Simulation summary

Within NEVPT2, CdSiP₂ (cadmium silicon phosphide) (Pna2₁) is found to have a Co²⁺ ⁴T_1(F) absorption band energy of 0.9 eV and a Co²⁺ ⁴T_1(P) band position of 2.37 eV.

HgCuSiPS₂ (P2₁) was studied in NEVPT2, where its Co²⁺ ⁴T_1(F) absorption band energy equals 0.91 eV and its Co²⁺ ⁴T_1(P) band position equals 2.37 eV.

Within NEVPT2, CuHgPS4 (Pna21) is found to have a Co²⁺ ⁴T_1(F) absorption band energy of 0.81 eV and a Co²⁺ ⁴T_1(P) band position of 2.38 eV.

HgCuSi₃P₅ (C2) was studied in NEVPT2, where its Co²⁺ ⁴T_1(F) absorption band energy equals 1.04 eV and its Co²⁺ ⁴T_1(P) band position equals 2.46 eV.

AlZnLiAs₂ (P4̄m2) was studied in NEVPT2, where its Co²⁺ ⁴T_1(F) absorption band energy equals 0.88 eV and its Co²⁺ ⁴T_1(P) band position equals 2.36 eV.